Relaxed structures from a DFT study of these cases:
- Mo(CO)6 adsorbed on a full inhibitor layer of hexanethiol (bound by HexSH → C6H13S* + ½ H2; 5.6 per nm²) on bare TiN(100)
- the reaction [C6H13S]* + Mo(CO)6 → [C6H13S]Mo(CO)5* + CO at a full inhibitor layer of hexanethiol (bound by HexSH → C6H13S* + ½ H2; 5.6 per nm²) on bare TiN(100)
- the reaction Mo(CO)6 → Mo(CO)5* + CO* at a full inhibitor layer of hexanethiol (bound by HexSH → C6H13S* + ½ H2; 5.6 per nm²) on bare TiN(100)
- Mo(CO)6 adsorbed on a full inhibitor layer of hexanethiol (bound by HexSH → C6H13S* + ½ H2; 5.6 per nm²), less one molecule per cell, on bare TiN(100)
- the reaction [C6H13S]* + Mo(CO)6 → [C6H13S]Mo(CO)5* + CO at a full inhibitor layer of hexanethiol (bound by HexSH → C6H13S* + ½ H2; 5.6 per nm²), less one molecule per cell, on bare TiN(100)
- the reaction Mo(CO)6 → Mo(CO)5* + CO* at a full inhibitor layer of hexanethiol (bound by HexSH → C6H13S* + ½ H2; 5.6 per nm²), less one molecule per cell, on bare TiN(100)

They can include metastable forms and reference structures, such as a clean host or a free molecule. Learned potentials proposed many of the starting structures, and made any amorphous part.

A slab (C66H130MoN80O6S10Ti80), relaxed in r2SCAN+rVV10 with the first 80 atoms held:
373
Lattice="13.3585 0 0 0 13.3585 0 0 0 35" pbc="T T F"
N 0 0 6
N 6.679 0 6
Ti 4.676 0.668 6
Ti 11.355 0.668 6
N 2.672 1.336 6
N 9.351 1.336 6
Ti 0.668 2.004 6
Ti 7.347 2.004 6
N 5.343 2.672 6
N 12.023 2.672 6
Ti 3.34 3.34 6
Ti 10.019 3.34 6
N 1.336 4.008 6
N 8.015 4.008 6
Ti 6.011 4.676 6
Ti 12.691 4.676 6
N 4.008 5.343 6
N 10.687 5.343 6
Ti 2.004 6.011 6
Ti 8.683 6.011 6
N 0 6.679 6
N 6.679 6.679 6
Ti 4.676 7.347 6
Ti 11.355 7.347 6
N 2.672 8.015 6
N 9.351 8.015 6
Ti 0.668 8.683 6
Ti 7.347 8.683 6
N 5.343 9.351 6
N 12.023 9.351 6
Ti 3.34 10.019 6
Ti 10.019 10.019 6
N 1.336 10.687 6
N 8.015 10.687 6
Ti 6.011 11.355 6
Ti 12.691 11.355 6
N 4.008 12.023 6
N 10.687 12.023 6
Ti 2.004 12.691 6
Ti 8.683 12.691 6
Ti 0 0 8.112
Ti 6.679 0 8.112
N 4.676 0.668 8.112
N 11.355 0.668 8.112
Ti 2.672 1.336 8.112
Ti 9.351 1.336 8.112
N 0.668 2.004 8.112
N 7.347 2.004 8.112
Ti 5.343 2.672 8.112
Ti 12.023 2.672 8.112
N 3.34 3.34 8.112
N 10.019 3.34 8.112
Ti 1.336 4.008 8.112
Ti 8.015 4.008 8.112
N 6.011 4.676 8.112
N 12.691 4.676 8.112
Ti 4.008 5.343 8.112
Ti 10.687 5.343 8.112
N 2.004 6.011 8.112
N 8.683 6.011 8.112
Ti 0 6.679 8.112
Ti 6.679 6.679 8.112
N 4.676 7.347 8.112
N 11.355 7.347 8.112
Ti 2.672 8.015 8.112
Ti 9.351 8.015 8.112
N 0.668 8.683 8.112
N 7.347 8.683 8.112
Ti 5.343 9.351 8.112
Ti 12.023 9.351 8.112
N 3.34 10.019 8.112
N 10.019 10.019 8.112
Ti 1.336 10.687 8.112
Ti 8.015 10.687 8.112
N 6.011 11.355 8.112
N 12.691 11.355 8.112
Ti 4.008 12.023 8.112
Ti 10.687 12.023 8.112
N 2.004 12.691 8.112
N 8.683 12.691 8.112
Ti 4.687 0.674 10.223
Ti 11.342 0.661 10.235
Ti 0.68 2.009 10.223
Ti 7.334 1.997 10.235
Ti 3.327 3.333 10.235
Ti 10.03 3.345 10.223
Ti 6.022 4.681 10.223
Ti 12.678 4.669 10.235
Ti 2.015 6.017 10.223
Ti 8.669 6.005 10.236
Ti 4.662 7.34 10.236
Ti 11.366 7.353 10.223
Ti 0.655 8.676 10.235
Ti 7.358 8.689 10.223
Ti 3.351 10.025 10.223
Ti 10.005 10.012 10.235
Ti 5.998 11.348 10.235
Ti 12.702 11.36 10.223
Ti 1.991 12.684 10.235
Ti 8.694 12.696 10.223
N 13.352 0.008 10.266
N 2.676 1.326 10.269
N 9.345 1.344 10.266
N 5.337 2.68 10.267
N 12.027 2.662 10.269
N 1.33 4.016 10.266
N 8.019 3.998 10.269
N 4.011 5.334 10.269
N 10.681 5.352 10.266
N 0.004 6.669 10.269
N 6.673 6.688 10.267
N 2.665 8.023 10.266
N 9.354 8.005 10.268
N 5.347 9.341 10.269
N 12.016 9.359 10.266
N 1.339 10.677 10.268
N 8.008 10.695 10.266
N 4.001 12.031 10.266
N 10.69 12.013 10.268
N 6.683 13.349 10.268
N 11.287 0.636 12.292
N 4.734 0.698 12.258
N 0.727 2.034 12.257
N 7.279 1.972 12.293
N 3.273 3.308 12.295
N 10.078 3.37 12.255
N 12.623 4.644 12.294
N 6.069 4.706 12.258
N 2.062 6.042 12.257
N 8.614 5.98 12.293
N 4.607 7.316 12.293
N 11.414 7.377 12.256
N 0.599 8.651 12.292
N 7.405 8.713 12.258
N 3.398 10.049 12.258
N 9.95 9.987 12.291
N 5.942 11.323 12.292
N 12.75 11.385 12.258
N 1.936 12.659 12.293
N 8.742 12.721 12.257
Ti 13.35 0.022 12.375
Ti 2.686 1.314 12.372
Ti 9.342 1.358 12.374
Ti 12.037 2.649 12.37
Ti 5.334 2.695 12.377
Ti 1.327 4.03 12.376
Ti 8.029 3.986 12.371
Ti 4.021 5.32 12.372
Ti 10.678 5.366 12.375
Ti 0.015 6.655 12.371
Ti 6.669 6.703 12.376
Ti 2.662 8.038 12.375
Ti 9.365 7.992 12.371
Ti 5.356 9.328 12.372
Ti 12.013 9.374 12.374
Ti 1.35 10.664 12.371
Ti 8.005 10.71 12.374
Ti 3.998 12.046 12.375
Ti 10.7 12.001 12.371
Ti 6.693 13.337 12.371
S 3.594 0.085 14.514
S 12.948 1.412 14.511
S 8.944 2.756 14.508
S 4.939 4.091 14.52
S 0.929 5.417 14.516
S 10.275 6.763 14.511
S 6.26 8.103 14.516
S 2.254 9.433 14.512
S 11.601 10.77 14.51
S 7.594 12.111 14.51
H 0.069 8.62 15.15
H 9.409 9.972 15.146
H 10.764 0.607 15.16
H 6.762 1.955 15.174
H 2.766 3.277 15.2
H 12.108 4.599 15.164
H 8.089 5.96 15.16
H 4.076 7.3 15.171
H 5.404 11.318 15.164
H 1.415 12.633 15.174
C 11.72 0.747 15.677
C 7.722 2.095 15.683
C 3.728 3.422 15.705
C 13.062 4.747 15.683
C 9.044 6.105 15.678
C 5.032 7.445 15.687
C 1.021 8.765 15.672
C 10.362 10.111 15.669
C 6.362 11.455 15.679
C 2.373 12.774 15.687
H 8.077 1.106 15.983
H 4.091 2.434 16
H 0.063 3.761 15.987
H 9.398 5.119 15.987
H 5.386 6.458 15.994
H 1.376 7.778 15.977
H 10.711 9.123 15.976
H 6.711 10.466 15.983
H 2.73 11.784 15.983
H 12.073 13.116 15.978
H 11.154 2.624 16.549
H 12.486 6.624 16.548
H 8.47 7.987 16.533
H 4.464 9.328 16.546
H 0.444 10.642 16.537
H 9.795 11.994 16.529
H 5.8 13.337 16.544
H 1.806 1.288 16.567
H 7.153 3.97 16.556
H 3.163 5.295 16.585
C 2.218 0.328 16.893
C 11.565 1.664 16.879
C 7.581 3.017 16.883
C 3.581 4.337 16.911
C 12.896 5.666 16.883
C 8.884 7.032 16.873
C 4.873 8.37 16.884
C 0.851 9.683 16.873
C 10.2 11.034 16.866
C 6.213 12.38 16.877
H 3.21 0.535 17.314
H 12.558 1.873 17.296
H 8.58 3.238 17.278
H 4.576 4.549 17.322
H 0.526 5.876 17.309
H 9.875 7.247 17.29
H 5.864 8.579 17.304
H 1.837 9.89 17.306
H 11.19 11.239 17.291
H 7.209 12.591 17.285
H 12.313 8.891 17.528
H 9.676 0.888 17.578
H 5.716 2.229 17.635
H 1.704 3.535 17.605
H 11.004 4.877 17.557
H 7 6.245 17.57
H 2.983 7.59 17.572
H 8.303 10.265 17.551
H 4.33 11.609 17.6
H 0.333 12.889 17.568
C 13.31 9.084 17.947
C 10.685 1.067 17.971
C 6.734 2.419 17.999
C 2.706 3.736 18.006
C 12.005 5.069 17.966
C 8.004 6.442 17.967
C 3.986 7.782 17.975
C 9.308 10.445 17.953
C 5.343 11.792 17.982
C 1.333 13.082 17.977
H 0.346 8.105 18.244
H 9.695 9.462 18.243
H 11.077 0.083 18.251
H 7.143 1.441 18.277
H 3.113 2.762 18.304
H 12.402 4.091 18.261
H 8.406 5.467 18.265
H 4.381 6.805 18.276
H 5.738 10.811 18.269
H 1.733 12.103 18.268
H 4.843 0.297 18.942
H 0.818 1.586 18.928
H 10.171 2.919 18.944
H 2.193 5.608 18.938
H 11.466 6.927 18.911
H 7.475 8.307 18.907
H 3.469 9.654 18.909
H 12.777 10.945 18.891
H 8.796 12.306 18.91
H 6.222 4.27 18.976
C 1.213 0.604 19.214
C 10.602 1.947 19.212
C 6.681 3.308 19.234
C 2.588 4.63 19.235
C 11.891 5.958 19.197
C 7.9 7.338 19.195
C 3.878 8.68 19.202
C 13.18 9.967 19.18
C 9.214 11.331 19.188
C 5.274 12.685 19.214
H 7.708 3.542 19.548
H 2.215 0.792 19.624
H 11.618 2.159 19.569
H 3.592 4.822 19.64
H 12.899 6.174 19.577
H 8.91 7.552 19.567
H 4.886 8.882 19.587
H 0.822 10.164 19.588
H 10.227 11.535 19.558
H 6.295 12.897 19.557
H 0.716 3.828 19.912
H 10.054 5.119 19.926
H 6.067 6.501 19.938
H 2.025 7.864 19.918
H 11.312 9.15 19.85
H 7.377 10.506 19.931
H 12.694 13.159 19.878
H 8.78 1.109 19.975
H 3.461 11.859 20.023
H 4.907 2.46 20.105
C 9.791 1.325 20.34
C 1.708 4.04 20.33
C 11.056 5.345 20.312
C 7.071 6.729 20.317
C 3.024 8.086 20.315
C 12.306 9.357 20.267
C 8.384 10.722 20.309
C 0.33 13.357 20.297
C 5.938 2.686 20.407
C 4.481 12.078 20.363
H 10.228 0.355 20.602
H 6.399 1.721 20.647
H 2.118 3.073 20.64
H 11.492 4.381 20.596
H 7.51 5.767 20.6
H 3.448 7.122 20.616
H 12.719 8.384 20.552
H 8.814 9.754 20.586
H 4.921 11.111 20.63
H 0.733 12.38 20.586
H 13.141 1.856 21.286
H 1.132 5.91 21.273
H 10.478 7.19 21.303
H 6.5 8.577 21.308
H 2.456 9.955 21.267
H 11.748 11.208 21.26
H 7.842 12.573 21.309
H 3.925 0.558 21.381
H 9.26 3.166 21.361
C 0.195 0.874 21.533
H 5.389 4.501 21.468
C 1.564 4.944 21.547
C 10.935 6.228 21.547
C 2.897 8.991 21.533
C 12.169 10.229 21.507
C 8.284 11.602 21.548
C 9.706 2.194 21.587
C 5.925 3.565 21.65
C 6.959 7.615 21.55
C 4.424 12.968 21.598
H 1.17 1.039 21.996
H 10.697 2.379 22.008
H 6.942 3.823 21.956
H 2.534 5.136 22.011
H 11.917 6.432 21.982
H 7.944 7.821 21.978
H 3.875 9.191 21.979
H 13.141 10.399 21.973
H 9.271 11.789 21.979
H 5.428 13.201 21.963
H 11.517 9.764 22.25
H 12.898 0.414 22.277
H 0.918 4.491 22.303
H 10.322 5.752 22.316
H 6.353 7.141 22.325
H 2.266 8.54 22.302
H 7.666 11.135 22.319
H 9.099 1.72 22.362
H 3.882 12.478 22.409
H 5.442 3.062 22.488
O 3.039 2.578 23.271
O 1.504 11.578 23.408
C 2.699 1.836 24.071
C 1.703 12.422 24.152
O 12.472 1.642 25.117
C 0.169 1.243 25.287
Mo 2.085 0.536 25.529
O 5.091 12.823 25.707
C 4.015 13.203 25.667
C 2.475 1.97 26.949
C 1.48 12.619 27.027
O 2.697 2.758 27.744
O 1.151 11.915 27.862

A slab (C60H117MoN80O6S9Ti80), relaxed in r2SCAN+rVV10 with the first 80 atoms held:
353
Lattice="13.3585 0 0 0 13.3585 0 0 0 35" pbc="T T F"
N 0 0 6
N 6.679 0 6
Ti 4.676 0.668 6
Ti 11.355 0.668 6
N 2.672 1.336 6
N 9.351 1.336 6
Ti 0.668 2.004 6
Ti 7.347 2.004 6
N 5.343 2.672 6
N 12.023 2.672 6
Ti 3.34 3.34 6
Ti 10.019 3.34 6
N 1.336 4.008 6
N 8.015 4.008 6
Ti 6.011 4.676 6
Ti 12.691 4.676 6
N 4.008 5.343 6
N 10.687 5.343 6
Ti 2.004 6.011 6
Ti 8.683 6.011 6
N 0 6.679 6
N 6.679 6.679 6
Ti 4.676 7.347 6
Ti 11.355 7.347 6
N 2.672 8.015 6
N 9.351 8.015 6
Ti 0.668 8.683 6
Ti 7.347 8.683 6
N 5.343 9.351 6
N 12.023 9.351 6
Ti 3.34 10.019 6
Ti 10.019 10.019 6
N 1.336 10.687 6
N 8.015 10.687 6
Ti 6.011 11.355 6
Ti 12.691 11.355 6
N 4.008 12.023 6
N 10.687 12.023 6
Ti 2.004 12.691 6
Ti 8.683 12.691 6
Ti 0 0 8.112
Ti 6.679 0 8.112
N 4.676 0.668 8.112
N 11.355 0.668 8.112
Ti 2.672 1.336 8.112
Ti 9.351 1.336 8.112
N 0.668 2.004 8.112
N 7.347 2.004 8.112
Ti 5.343 2.672 8.112
Ti 12.023 2.672 8.112
N 3.34 3.34 8.112
N 10.019 3.34 8.112
Ti 1.336 4.008 8.112
Ti 8.015 4.008 8.112
N 6.011 4.676 8.112
N 12.691 4.676 8.112
Ti 4.008 5.343 8.112
Ti 10.687 5.343 8.112
N 2.004 6.011 8.112
N 8.683 6.011 8.112
Ti 0 6.679 8.112
Ti 6.679 6.679 8.112
N 4.676 7.347 8.112
N 11.355 7.347 8.112
Ti 2.672 8.015 8.112
Ti 9.351 8.015 8.112
N 0.668 8.683 8.112
N 7.347 8.683 8.112
Ti 5.343 9.351 8.112
Ti 12.023 9.351 8.112
N 3.34 10.019 8.112
N 10.019 10.019 8.112
Ti 1.336 10.687 8.112
Ti 8.015 10.687 8.112
N 6.011 11.355 8.112
N 12.691 11.355 8.112
Ti 4.008 12.023 8.112
Ti 10.687 12.023 8.112
N 2.004 12.691 8.112
N 8.683 12.691 8.112
Ti 4.681 0.681 10.221
Ti 11.342 0.658 10.235
Ti 0.68 2.012 10.226
Ti 7.337 1.988 10.233
Ti 3.327 3.346 10.241
Ti 10.034 3.338 10.223
Ti 6.018 4.66 10.205
Ti 12.679 4.672 10.237
Ti 2.019 6.021 10.229
Ti 8.69 5.993 10.216
N 6.676 6.682 10.235
Ti 4.649 7.337 10.228
Ti 11.361 7.358 10.236
Ti 0.665 8.673 10.241
Ti 7.369 8.695 10.235
N 5.343 9.348 10.238
Ti 3.329 10.035 10.211
Ti 10.006 10.009 10.231
Ti 5.999 11.368 10.219
Ti 12.703 11.357 10.23
Ti 1.987 12.689 10.235
Ti 8.695 12.682 10.234
N 13.352 0.009 10.269
N 2.675 1.333 10.27
N 9.345 1.336 10.266
N 5.336 2.677 10.267
N 12.028 2.661 10.27
N 1.331 4.021 10.271
N 8.022 3.989 10.26
N 4.014 5.338 10.27
N 10.687 5.35 10.264
N 0.004 6.672 10.273
N 2.668 8.026 10.272
N 9.352 8.005 10.267
N 12.019 9.357 10.271
N 1.334 10.68 10.271
N 8.007 10.69 10.264
N 3.997 12.038 10.261
N 10.691 12.009 10.274
N 6.684 13.35 10.268
N 4.733 0.701 12.248
N 6.076 4.694 12.226
N 8.616 5.962 12.244
Ti 6.68 6.683 12.219
Ti 5.343 9.35 12.225
N 3.39 10.061 12.239
N 11.288 0.631 12.291
N 0.727 2.04 12.259
N 7.28 1.969 12.286
N 3.281 3.319 12.312
N 10.075 3.365 12.265
N 12.62 4.644 12.286
N 2.078 6.051 12.268
N 11.414 7.373 12.287
N 0.612 8.657 12.313
N 9.944 9.978 12.286
N 5.934 11.335 12.259
N 12.75 11.385 12.263
N 1.941 12.666 12.3
N 8.735 12.714 12.285
Ti 13.353 0.021 12.377
Ti 2.688 1.326 12.378
Ti 9.343 1.349 12.378
Ti 5.334 2.709 12.373
Ti 12.036 2.651 12.37
Ti 1.332 4.037 12.378
Ti 8.036 3.961 12.355
Ti 4.032 5.339 12.381
Ti 10.667 5.371 12.366
Ti 0.015 6.663 12.378
N 4.681 7.351 12.396
Ti 2.677 8.041 12.392
Ti 9.347 7.998 12.371
N 7.34 8.676 12.428
Ti 12.022 9.367 12.382
Ti 1.359 10.659 12.381
Ti 8 10.681 12.379
Ti 10.698 11.995 12.372
Ti 3.986 12.067 12.368
Ti 6.694 13.321 12.359
S 3.618 0.147 14.518
S 12.945 1.414 14.514
S 8.921 2.691 14.524
S 4.979 4.21 14.513
S 0.867 5.443 14.514
S 10.097 6.754 14.499
S 2.336 9.444 14.545
S 11.624 10.728 14.522
S 7.561 11.925 14.524
H 7.834 5.932 14.795
H 12.015 4.619 15.04
H 5.364 11.006 14.983
H 6.746 1.789 15.082
H 10.781 0.558 15.168
H 2.809 3.429 15.213
H 9.461 9.871 15.151
H 1.446 12.707 15.213
H 0.19 8.607 15.255
C 8.686 6.132 15.46
C 7.682 1.948 15.632
C 12.929 4.803 15.616
C 6.294 11.115 15.556
C 11.732 0.729 15.685
C 3.753 3.643 15.726
C 10.405 10.035 15.68
C 2.402 12.881 15.718
C 1.146 8.784 15.759
H 6.656 10.111 15.805
H 8.057 0.961 15.915
H 8.978 5.163 15.872
H 13.273 3.834 15.985
H 10.776 9.055 15.991
H 12.11 13.111 15.998
H 4.123 2.697 16.129
H 1.528 7.814 16.087
H 7.894 8.018 16.14
H 2.769 11.911 16.06
H 3.144 5.589 16.408
H 12.319 6.723 16.357
H 1.785 1.417 16.522
H 11.097 2.592 16.535
H 6.959 3.746 16.546
H 9.778 11.899 16.535
H 5.608 12.892 16.524
C 8.308 7.097 16.57
H 0.56 10.68 16.579
C 3.542 4.662 16.837
C 12.66 5.765 16.762
C 6.057 11.936 16.814
C 2.235 0.487 16.884
C 11.544 1.654 16.878
C 7.443 2.815 16.857
C 0.968 9.729 16.938
C 10.205 10.95 16.876
H 6.388 6.244 17.069
H 9.219 7.393 17.101
H 10.691 5.013 17.22
H 3.225 0.749 17.278
H 12.527 1.904 17.295
H 8.41 3.092 17.298
H 4.508 4.91 17.292
H 0.24 5.962 17.292
H 11.183 11.182 17.316
H 7.028 12.174 17.265
H 1.64 3.861 17.433
H 1.949 9.948 17.378
H 4.21 10.994 17.435
H 5.637 1.81 17.479
H 8.327 10.102 17.518
H 9.689 0.797 17.569
C 7.334 6.485 17.568
H 12.438 8.91 17.576
H 0.392 13.008 17.627
C 11.63 5.227 17.747
C 6.595 2.12 17.916
C 2.596 4.127 17.903
H 7.747 5.532 17.92
C 9.31 10.335 17.945
C 5.188 11.251 17.861
C 10.68 1.039 17.973
C 0.056 9.149 18.014
C 1.392 13.256 18.008
H 11.977 4.265 18.142
H 7.092 1.194 18.234
H 5.65 10.3 18.156
H 11.118 0.083 18.288
H 3.001 3.189 18.305
H 9.734 9.373 18.263
H 1.834 12.305 18.33
H 0.471 8.196 18.366
H 6.568 8.299 18.447
H 10.953 7.12 18.521
H 1.954 6.042 18.669
H 5.815 3.915 18.804
C 7.085 7.386 18.769
H 4.504 13.062 18.794
H 0.79 1.764 18.903
H 10.052 2.888 18.877
C 11.366 6.178 18.906
H 12.772 11.021 18.869
H 8.678 12.181 18.851
C 6.338 3.007 19.127
C 2.335 5.087 19.055
C 5.012 12.136 19.088
C 1.26 0.822 19.211
C 10.525 1.948 19.185
H 8.049 7.715 19.175
C 13.218 10.077 19.206
C 9.142 11.236 19.159
H 12.32 6.444 19.377
H 6.002 12.443 19.449
H 7.3 3.345 19.538
H 9.482 5.319 19.49
H 5.32 6.383 19.474
H 10.134 11.506 19.545
H 2.263 1.095 19.569
H 11.521 2.223 19.561
H 0.416 4.258 19.552
H 3.28 5.325 19.559
H 0.837 10.345 19.625
H 4.595 1.951 19.798
H 8.732 1.032 19.929
C 6.288 6.709 19.874
H 11.378 9.19 19.87
H 7.339 10.321 19.888
H 3.257 11.177 19.881
C 10.433 5.601 19.962
H 12.825 13.299 19.995
C 1.353 4.508 20.066
C 5.532 2.328 20.225
H 6.811 5.797 20.183
C 4.248 11.489 20.233
C 9.718 1.321 20.313
H 10.866 4.67 20.344
C 12.348 9.467 20.297
C 8.322 10.61 20.278
C 0.467 0.209 20.357
H 1.752 3.559 20.441
O 2.587 8.493 20.465
H 4.765 10.57 20.536
H 10.201 0.388 20.626
H 6.076 1.443 20.579
H 12.802 8.526 20.633
H 8.803 9.677 20.597
H 0.94 12.625 20.657
H 9.724 7.486 20.773
H 5.527 8.511 20.806
H 0.646 6.383 20.895
H 4.649 4.12 21.069
C 10.171 6.551 21.122
C 6.071 7.605 21.084
H 9.028 3.159 21.239
C 1.063 5.432 21.236
H 11.655 11.32 21.192
H 7.663 12.464 21.192
H 3.578 13.333 21.158
H 13.212 2.065 21.3
C 5.225 3.25 21.397
C 4.108 12.417 21.432
C 9.545 2.236 21.517
H 7.024 7.916 21.52
C 12.138 10.386 21.491
C 8.149 11.528 21.48
C 0.344 1.125 21.567
H 11.1 6.805 21.638
C 2.58 8.598 21.602
H 1.981 5.652 21.786
H 5.089 12.705 21.819
H 10.514 2.517 21.939
H 6.145 3.621 21.857
H 0.352 4.989 21.937
H 9.491 6.111 21.856
H 5.5 7.093 21.862
H 13.092 10.653 21.95
H 9.117 11.787 21.918
H 1.329 1.372 21.973
H 4.647 2.742 22.172
H 3.555 11.949 22.246
H 8.964 1.753 22.306
H 11.514 9.916 22.255
H 7.543 11.062 22.258
H 13.122 0.658 22.365
O 12.971 7.496 23.641
C 4.468 9.498 23.626
O 5.518 9.944 23.603
C 0.673 7.917 23.655
Mo 2.576 8.697 23.663
C 1.784 10.592 23.732
O 3.859 5.777 23.841
C 3.393 6.816 23.756
O 1.35 11.643 23.834
C 2.586 8.707 25.713
O 2.591 8.7 26.854
